Calculated properties

unpassivated a-HfO2 slab without adsorbates, inhibitor layer of (dimethylamino)trimethylsilane (bound by SiMe3(NMe2) → SiC3H9* + C2H6N*), 1.19 nm² periodic slab model; optB88-vdW//r²SCAN+rVV10 (remark: r2SCAN+rVV10 missed its lab check on layers' densities and losses; one more molecule would fit; one patch of a glass that a learned potential made; sensitive to the site); reaction energy per added molecule from 0 to 0.8 per nm² -2.05 eV; reaction energy per added molecule from 0.8 to 1.7 per nm² -1.30 eV
AlPt [#198], freestanding 0.49 nm thick membrane with (100) surface orientation, made, 4 atomic layers, both surfaces Al/Pt-terminated and cut 0.92 Å above the next Al/Pt plane, T = 300 K, transport along the lower-conductivity in-plane <100> direction; PBEsol + non-self-consistent spin-orbit coupling on rescaled r²SCAN geometries (remark: not checked against measurements); ballistic conductance per width G/W at -0.2 eV relative to the Fermi level 4.19 G₀/nm; ballistic conductance per width G/W at -0.1 eV relative to the Fermi level 4.29 G₀/nm; ballistic conductance per width G/W at +0.1 eV relative to the Fermi level 3.80 G₀/nm; ballistic conductance per width G/W at +0.2 eV relative to the Fermi level 4.08 G₀/nm
a-Si3N4 slab terminated by NH2 (4.3 nm⁻²) and NH (4.3 nm⁻²), bis(ethylcyclopentadienyl)ruthenium adsorbed on a full inhibitor layer of hexafluoroacetylacetone (enol) (bound by Hhfac + NH2* → C5HO2F6* + NH3; 1.7 per nm²), 1.16 nm² periodic slab model; optB88-vdW//r²SCAN+rVV10 (remark: not checked against measurements; one patch of a glass that a learned potential made; the slab has a lower form); adsorption energy of the intact molecule, negative when bound -0.90 eV
amorphous In-Ga-Zn oxide (In:Ga:Zn = 2:1:1), Zn atom (bonded to 4 O; to 5 O without the defect; 3.72 Å from the defect) at an O vacancy holding one H (charge +1; as H on metal; the missing O was bonded to 1 In, 1 Ga and 1 Zn; nearest metals Zn at 1.7 Å, In at 2.1 Å, Ga at 2.5 Å, Ga at 3.0 Å and Zn at 3.6 Å); HSE06 on r²SCAN geometries (remark: such values missed their lab check; a learned potential made the glass; includes a lasting rearrangement of the glass); ⁶⁷Zn NMR quadrupolar coupling parameter C_Q -22.8 MHz
gaseous CH3CICH3; ωB97M-V//ωB97X-D3(BJ) (remark: not checked against measurements); adiabatic electron affinity 0.87 eV
amorphous In-Ga-Zn oxide (In:Ga:Zn = 10:1:1), O atom (bonded to 4 In at 2.17 to 2.28 Å), defect-free, quenched sample 1; r2SCAN (remark: such values missed their lab check; a learned potential made the glass); oxygen-17 quadrupolar coupling C_Q -1.34 MHz; asymmetry ηQ of the quadrupole coupling tensor 0.72
amorphous In-Ga-Zn oxide (In:Ga:Zn = 5:1:6), random atom, defect-free; LAK ΔSCF on r²SCAN geometries (remark: not checked against measurements; a learned potential made the glass); mean Ga 2p core-level binding-energy shift over 8 sites (relative to the Ga mean in the defect-free film) -0.04 eV; Ga 2p core-level binding energy shift relative to the Ga average in the defect-free film (minimum over 8 sites) -0.19 eV; ΔBE(Ga 2p) relative to the Ga mean in the defect-free film (max of 8 sites) 0.18 eV; Ga 2p binding energy shift scatter (1σ, 8 sites) 0.15 eV; avg. ΔBE(Ga 2p) (5 sites bonded to 4 O, vs. mean Ga BE of the defect-free film) -0.06 eV; avg. ΔBE(Ga 2p) (3 sites bonded to 5 O, vs. mean Ga BE of the defect-free film) -0.01 eV
isolated system of one neutral oxygen atom and one neutral chromium atom, lowest-energy electronic solution found, head-on encounter, energy as ECM; scalar-relativistic Hartree-Fock (remark: not checked against measurements); minimum internuclear distance at a collision energy of 3 eV 1.323 Å; minimum internuclear distance at a collision energy of 10 eV 1.155 Å; minimum internuclear distance at a collision energy of 30 eV 0.952 Å; minimum internuclear distance at a collision energy of 100 eV 0.732 Å; minimum internuclear distance at a collision energy of 300 eV 0.555 Å; minimum internuclear distance at a collision energy of 1000 eV 0.3693 Å
tetragonal (P42/nmc) ZrO2 with Sc on 6.25% of the cation sites and compensating vacancies on 1.56% of the O sites, clamped to the polar phase's (111) plane at +1% biaxial strain, in its own lowest orientation, one quasi-random Zr30Sc2O63 cell; r²SCAN+rVV10 (remark: not checked against measurements); short lattice constant of the pseudocubic cell 5.097 Å; length of the middle pseudocubic axis 5.101 Å; longest pseudocubic lattice constant 5.206 Å
the gas-phase dissociative electron attachment e⁻ + AsOCl3 → AsOCl2⁻ + Cl; CCSD(T)//ωB97X-D3(BJ) (remark: not checked against measurements); thermochemical threshold at 0 K -1.32 eV
gas-phase dissociative ionization e⁻ + AlCpCl2 → AlCl2 + Cp⁺ + 2 e⁻; PBE0-D3(BJ)//ωB97X-D3(BJ) (remark: not checked against measurements); thermochemical threshold at 0 K 11.61 eV
Ru (0001), bare, reaction MeSH → CH3S* + H* (MeSH = methanethiol), surface cell area 1.01 nm², p = 10 Pa; transition-state theory on rev-vdW-DF2//r²SCAN+rVV10 (remark: this method missed its lab check on sticking probabilities; with estimated vibrations); base-10 logarithm of the per-site net rate in s⁻¹ at 150 °C, assuming no competing reactions 4.6; base-10 logarithm of the per-site net rate in s⁻¹ at 250 °C, assuming no competing reactions 4.5; base-10 logarithm of the per-site net rate in s⁻¹ at 350 °C, assuming no competing reactions 4.5; base-10 logarithm of the per-site net rate in s⁻¹ at 450 °C, assuming no competing reactions 4.5
CH2CO* → CH2* + CO* on Ni(111); harmonic transition-state theory on r²SCAN+rVV10//rev-vdW-DF2 (remark: the same calculation in rev-vdW-DF2 missed its lab check on barriers); log10 k_fwd (s⁻¹) at 200 °C 9.3; log10 k_fwd (s⁻¹) at 300 °C 10.0; log10 k_fwd (s⁻¹) at 400 °C 10.5; log10 of the reverse rate coefficient in s⁻¹ per surface site at 300 °C, for unit coverages of the reacting species 2.8; log10 of the reactive sticking probability at 300 °C 0.0
layered hexagonal (held flat) GaN with Gd on 16.7% of the cation sites, stress-free, one quasi-random Ga40Gd8N48 cell; r2SCAN (remark: not checked against measurements); cell parameter a 3.424 Å; unit-cell edge c 4.854 Å
(213)-oriented vanadium trialuminide surface [#139], outer planes as cut: V/Al/Al/Al at depths of 0.0/0.4/0.7/1.1 Å, axes: 3.8 × 3.8 × 8.3 Å; r²SCAN+rVV10//rev-vdW-DF2 (remark: not checked against measurements); surface energy γ (at mid-range chemical potentials) 2.35 J/m²
splitting of chemisorbed HCN into adsorbed CN and a hydrogen adatom on Si-terminated MoSi2(112) with the tetragonal structure; rev-vdW-DF2 (remark: not checked against measurements; the surface itself rearranges); reaction energy for separately adsorbed reactants and products 0.24 eV
reaction Co(iPr-amd)* → Co* + iPr-amd* on Al/Co-terminated CoAl(110), iPr-amd: N,N'-diisopropylacetamidinate; harmonic transition-state theory on optB88-vdW//rev-vdW-DF2 (remark: the same calculation in rev-vdW-DF2 missed its lab check on barriers; the program warned about an electronic state); log10 k_fwd (s⁻¹) at 200 °C 8.0; log10 k_fwd (s⁻¹) at 300 °C 8.9; log10 k_fwd (s⁻¹) at 400 °C 9.5; log10 of the reverse rate coefficient in s⁻¹ per surface site at 300 °C, for unit coverages of the reacting species 10.3
8-formula-unit perovskite SrTiO3 cell containing 1 Al and 1 Nb in place of Ti atoms, configuration: lowest-energy found, stress: none, space group: Pm, axes: pseudocubic (a ≤ b ≤ c); PBEsol on r²SCAN+rVV10 geometries (remark: not checked against measurements); average BEC of O along a -3.04 e; average O Born charge Z* parallel to b -3.04 e; average Born effective charge of O along the c axis -3.10 e
m-Hf0.5Zr0.5O2 (space group P21/c) with substitutional Al at 6.25% and Gd at 6.25% of cation sites plus charge-compensating vacancies at 3.12% of O sites, stress-free, Hf14Zr14Al2Gd2O62 SQS supercell, one configuration; r²SCAN+rVV10 (remark: not checked against measurements; a more distorted form of the stress-free monoclinic phase is lower); polycrystalline bulk modulus in the Hill approximation 204 GPa; Hill-averaged shear modulus 91 GPa
CH2OH* → CH2* + OH* over the Si-terminated (011) facet of IrSi (b < a < c); RPBE//rev-vdW-DF2; activation energy (Ea) relative to the adsorbed reactant state 0.09 eV
the aqueous cleavage of the Si-Cl bond of SiCl3-Cl by acid hydrolysis with H3O⁺, 3 further explicit waters, etchant at 1 mol/L, associative path; r²SCAN-D4/SMD//B3LYP-D4 (remark: this method missed its lab check; probably too high, as the hydronium must stay beside the bond); Gibbs energy of activation at 25 °C taken as the largest increase from the reactants or any preceding minimum 80.3 kJ mol⁻¹; log10(k_Eyring/s⁻¹) per bond at 25 °C with 1 mol/L etchant -1.3
oxygen vacancy (V_O) in a-InGaZnO4, 168-atom supercell, sample 7; DD-PBE0 + transition-state theory with r²SCAN prefactors (remark: a learned potential made the glass; not checked against measurements; corrected for the glass's own relaxation); log10 D (cm²/s) at 100 °C, EF at the CBM, with trapping in charge state 0 -24.6; log10 D (cm²/s) at 200 °C, EF at the CBM, with trapping in charge state 0 -19.4; log10 D (cm²/s) at 300 °C, EF at the CBM, with trapping in charge state 0 -16.0; log10 D (cm²/s) at 400 °C, EF at the CBM, with trapping in charge state 0 -13.7
B19′ CuZr martensite, relaxed using the r2SCAN functional, a the shortest axis and c the longest; PBEsol + Boltzmann transport with a constant mean free path (remark: not checked against measurements; the lattice has imaginary phonons at 295 K in one or more functionals); transverse orbital magnetoresistance ratio averaged over three axes for field times mean free path of 100 T nm 1.4 %; transverse orbital magnetoresistance ratio averaged over three axes for field times mean free path of 1000 T nm 39 %; longitudinal orbital MR ratio [ρ(B) − ρ(0)]/ρ(0) at Bℓ = 100 T nm, three-axis mean 0.62 %; longitudinal orbital MR ratio [ρ(B) − ρ(0)]/ρ(0) at Bℓ = 1000 T nm, three-axis mean 14 %
an N vacancy near the interface of Si3N4 on the polar faces of GaN, 5.1 Å into the amorphous Si3N4 from interface 1, the Ga face, (0001), of GaN against Si3N4, at a site bonded to 3 Si; HSE06 (remark: one site in one model); net magnetic moment (spin only) in charge state 0 1 μ_B; minimum silicon–silicon separation across the vacancy in the 0 charge state 2.30 Å; Hirshfeld spin population of the most spin-polarized atom, Si, charge state 0 0.53 μ_B